Simulation summary

ωB97X-D3(BJ) predicts that the gas-phase abstraction TaF5 + H → TaF4 + HF has a ΔS_rxn at 298 K and 1 bar of 49.7 J/(mol K) and a zero-point energy correction to the reaction enthalpy of 16.6 kJ/mol.